With PET-OMat-S (machine-learned potential), we obtain for a neutral In antisite on the Ga site (InGa) (site 3 of 3) in In₃Ga₃AsSb₅ [P3m1, no. 156] (36-atom cell, from the pure elements) a formation enthalpy of -0.2 eV. With MACE-MPA-0 (machine-learned potential), we obtain for a neutral missing O atom (VO) (3-fold site) in Sc₃AlO₆ [C2/m, no. 12] (40-atom cell, from the pure elements) a formation enthalpy of 4.5 eV. Calculations on a neutral P vacancy in HfCoP [Pnma] (24-atom cell, from the pure elements) with PBEsol (remark: doubtful: it includes the strain energy of another functional's geometry) yield a formation enthalpy of 4.8 eV. With r2SCAN, we obtain for a neutral missing Au atom (VAu) in CaAuAs [P6₃mc, no. 186] (24-atom cell, from the pure elements) (remark: doubtful: it includes the strain energy of another functional's geometry) a formation enthalpy of 0.4 eV. With PBEsol, we obtain for the neutral Cs self-interstitial (Csᵢ) in CsHgAlF₆ [P312, no. 149] (27-atom cell, from the pure elements) a formation enthalpy of -1.8 eV. With r2SCAN, we obtain for a neutral missing Ru atom (VRu) (next to 12 Mn, 3 Nb and 1 Ru) in NbMn₈Ru₃ [P3m1, no. 156] (36-atom cell, from the pure elements) a formation enthalpy of 3.6 eV. Calculations on a neutral Si antisite on the Mg site (SiMg) (4-fold site) in ordered Mg₂Sn₀.₅Si₀.₅O₄ [C2/m, no. 12] (28-atom cell, from the pure elements) with PBEsol yield a formation enthalpy of 3.9 eV. Calculations on a neutral Ni antisite on the In site (NiIn) in Y₃NiIn₃Si₂ [P31m, no. 157] (27-atom cell, from the pure elements) with N12 (remark: doubtful: it includes the strain energy of another functional's geometry) yield a formation enthalpy of 0.1 eV.